Task: estimate the r2SCAN with HSE06 band edges result for orthorhombic YSi3N5 (No. 19).
Answer: Fermi-level limit for hole doping measured upward from the top of the valence band 0.85 eV and EC − EF at the n-type dopability limit 0.97 eV

Task: estimate the r2SCAN with HSE06 band edges result for Sr2ZnMoO6 (I4/m) (remark: only lower bounds).
Answer: Fermi-level limit for hole doping measured upward from the top of the valence band 2.11 eV and EC − EF at the n-type dopability limit -0.30 eV

Q: What does r2SCAN+rVV10 with HSE06 band edges give for rock-salt SrS (Fm-3m)?
A: The Fermi-level limit for hole doping measured upward from the top of the valence band is -0.52 eV and the EC − EF at the n-type dopability limit is -1.52 eV.

Q: What does r2SCAN+rVV10 with HSE06 band edges give for rhombohedral CaSrTeSe (No. 160)?
A: The Fermi-level limit for hole doping measured upward from the top of the valence band is -0.53 eV and the EC − EF at the n-type dopability limit is -1.21 eV.

Task: estimate the r2SCAN with HSE06 band edges result for Sr6SnO8 (Fm-3m).
Answer: Fermi-level limit for hole doping measured upward from the top of the valence band 1.52 eV and EC − EF at the n-type dopability limit 0.02 eV

Task: estimate the r2SCAN+rVV10 with HSE06 band edges result for orthorhombic tin selenide (No. 62).
Answer: Fermi-level limit for hole doping measured upward from the top of the valence band -0.48 eV and EC − EF at the n-type dopability limit -0.09 eV

Task: estimate the r2SCAN with HSE06 band edges result for Li2O2 (P-62m) (remark: only lower bounds).
Answer: Fermi-level limit for hole doping measured upward from the top of the valence band -0.58 eV

Task: estimate the r2SCAN with HSE06 band edges result for tetragonal calcium tungstate (remark: only lower bounds).
Answer: Fermi-level limit for hole doping measured upward from the top of the valence band 1.36 eV and EC − EF at the n-type dopability limit 0.56 eV

Task: estimate the r2SCAN+rVV10 with HSE06 band edges result for monoclinic In2Ba3P4 (No. 15).
Answer: Fermi-level limit for hole doping measured upward from the top of the valence band 0.01 eV and EC − EF at the n-type dopability limit 0.12 eV

Q: What does r2SCAN+rVV10 with HSE06 band edges give for cubic Sc2GeSe4 (No. 227)?
A: The Fermi-level limit for hole doping measured upward from the top of the valence band is -0.34 eV and the EC − EF at the n-type dopability limit is 1.10 eV.

Task: estimate the r2SCAN with HSE06 band edges result for orthorhombic PtGeSe (No. 29).
Answer: Fermi-level limit for hole doping measured upward from the top of the valence band -0.41 eV and EC − EF at the n-type dopability limit -0.87 eV

Q: What does r2SCAN with HSE06 band edges give for Sr5Ge2N6 (C2/c)?
A: The Fermi-level limit for hole doping measured upward from the top of the valence band is 0.93 eV and the EC − EF at the n-type dopability limit is -0.41 eV.

Task: estimate the r2SCAN with HSE06 band edges result for cubic La2SrO4 (No. 227).
Answer: Fermi-level limit for hole doping measured upward from the top of the valence band 1.70 eV and EC − EF at the n-type dopability limit 0.51 eV

Q: What does r2SCAN+rVV10 with HSE06 band edges give for orthorhombic ZnMgSe2 (No. 31)?
A: The Fermi-level limit for hole doping measured upward from the top of the valence band is -0.02 eV and the EC − EF at the n-type dopability limit is -0.02 eV.

Task: estimate the r2SCAN+rVV10 with HSE06 band edges result for LaSb3Te6 (P21/m).
Answer: Fermi-level limit for hole doping measured upward from the top of the valence band -0.20 eV and EC − EF at the n-type dopability limit 0.31 eV

Task: estimate the r2SCAN with HSE06 band edges result for inverse spinel zinc orthostannate (No. 74).
Answer: Fermi-level limit for hole doping measured upward from the top of the valence band 1.26 eV and EC − EF at the n-type dopability limit -0.67 eV

Q: What does r2SCAN with HSE06 band edges give for antifluorite beryllium carbide?
A: The Fermi-level limit for hole doping measured upward from the top of the valence band is -0.83 eV and the EC − EF at the n-type dopability limit is 0.34 eV.

Q: What does r2SCAN with HSE06 band edges give for tetragonal Bi2DyO4I (No. 123)?
A: The Fermi-level limit for hole doping measured upward from the top of the valence band is 0.34 eV and the EC − EF at the n-type dopability limit is -0.39 eV.

Task: estimate the r2SCAN with HSE06 band edges result for tetragonal sodium borohydride (No. 137) (remark: only lower bounds).
Answer: Fermi-level limit for hole doping measured upward from the top of the valence band 4.69 eV and EC − EF at the n-type dopability limit 1.44 eV

Task: estimate the r2SCAN with HSE06 band edges result for chalcopyrite BeGeP2.
Answer: Fermi-level limit for hole doping measured upward from the top of the valence band -0.17 eV and EC − EF at the n-type dopability limit -0.21 eV

Task: estimate the r2SCAN with HSE06 band edges result for MgCd3O4 (P-43m).
Answer: Fermi-level limit for hole doping measured upward from the top of the valence band 0.46 eV and EC − EF at the n-type dopability limit -2.43 eV

Q: What does r2SCAN+rVV10 with HSE06 band edges give for alpha-vanadium pentoxide?
A: The Fermi-level limit for hole doping measured upward from the top of the valence band is 1.98 eV and the EC − EF at the n-type dopability limit is -0.29 eV.

Task: estimate the r2SCAN with HSE06 band edges result for α-bismuth oxide.
Answer: Fermi-level limit for hole doping measured upward from the top of the valence band 0.86 eV and EC − EF at the n-type dopability limit 0.77 eV

Task: estimate the r2SCAN+rVV10 with HSE06 band edges result for orthorhombic NbAg3Se2S2 (No. 35).
Answer: Fermi-level limit for hole doping measured upward from the top of the valence band -0.05 eV and EC − EF at the n-type dopability limit 0.93 eV

Q: What does r2SCAN+rVV10 with HSE06 band edges give for orthorhombic Ga2BaSe4 (No. 66) (remark: only lower bounds)?
A: The Fermi-level limit for hole doping measured upward from the top of the valence band is 0.15 eV and the EC − EF at the n-type dopability limit is -0.06 eV.

Q: What does r2SCAN with HSE06 band edges give for Cu2MgSiSeS3 (Cm)?
A: The Fermi-level limit for hole doping measured upward from the top of the valence band is 0.13 eV and the EC − EF at the n-type dopability limit is 1.65 eV.

Q: What does r2SCAN with HSE06 band edges give for monoclinic In5Bi3S12 (No. 12)?
A: The Fermi-level limit for hole doping measured upward from the top of the valence band is 0.97 eV and the EC − EF at the n-type dopability limit is 0.37 eV.

Q: What does r2SCAN+rVV10 with HSE06 band edges give for orthorhombic In2Ca3As4 (No. 58)?
A: The Fermi-level limit for hole doping measured upward from the top of the valence band is -0.66 eV and the EC − EF at the n-type dopability limit is -0.33 eV.

Q: What does r2SCAN with HSE06 band edges give for tetragonal InZn2CuSe4 (No. 121)?
A: The Fermi-level limit for hole doping measured upward from the top of the valence band is 0.28 eV and the EC − EF at the n-type dopability limit is 0.17 eV.

Q: What does r2SCAN with HSE06 band edges give for tri-α-PbO2-type zinc tantalate?
A: The Fermi-level limit for hole doping measured upward from the top of the valence band is 2.21 eV and the EC − EF at the n-type dopability limit is 0.68 eV.

Q: What does r2SCAN with HSE06 band edges give for monoclinic Ca2Ba3Si2N6 (No. 15)?
A: The Fermi-level limit for hole doping measured upward from the top of the valence band is 0.35 eV and the EC − EF at the n-type dopability limit is -0.20 eV.

Task: estimate the r2SCAN+rVV10 with HSE06 band edges result for tetragonal Ga3CuAs2Te2 (No. 115).
Answer: Fermi-level limit for hole doping measured upward from the top of the valence band -0.40 eV and EC − EF at the n-type dopability limit 0.41 eV